First-principles data

crystal; space group; case; functional; work function φ [eV]
trigonal Ba6PtNi; P-31c; (10-10) facet, 13.2 Å film; BEEF-vdW; 2.51
rhombohedral Rh2ZnSn4; R-3m; (10-11) facet, 7.4 Å film; HSE06; 4.42
hexagonal CaAuAs; P-6m2; (11-20) facet, 15.2 Å film; r²SCAN+rVV10+SOC; 3.91
Ga; -; (010) film, about 12 Å thick, with Al for the outermost Ga; r2SCAN; 4.40
tetragonal Mg7Sn; I4/mmm; (100) facet, 11.2 Å film; r2SCAN; 3.82
PdCu2; I4/mmm; (001) surface, 17.8 Å film; PBEsol; 4.55
tetragonal Mg2La3In; P4/mmm; (110) facet, 13.8 Å film; r2SCAN; 3.31
cubic TaSn; P213; (001) facet, 10.8 Å film; r2SCAN; 4.10
BaMg2Ge2; -; (100)-cut slab, about 9 Å thick; r2SCAN; 3.09
tetragonal Sc3SnO; P4/mbm; (101) facet, 12.7 Å film; r²SCAN+rVV10; 3.04
tetragonal Ti2TaGe2; P4/mbm; (100) facet, 13.5 Å film; HSE06; 4.22
Pd2Al; Pnma; (001) surface, 15.6 Å film; HSE03; 4.43
Sr4ZnIn; -; (110)-cut slab, about 8 Å thick, with Al for the outermost In; PBEsol; 2.84
orthorhombic ZrPtGa2; Pnma; (001) facet, 14.8 Å film; r2SCAN; 4.03
rhombohedral Ta2Mo5; R-3m; (0001) facet, 6.4 Å film; HSE06; 4.02
rhombohedral BaMgCu2; R-3m; (11-20) facet, 6.8 Å film; TM; 2.94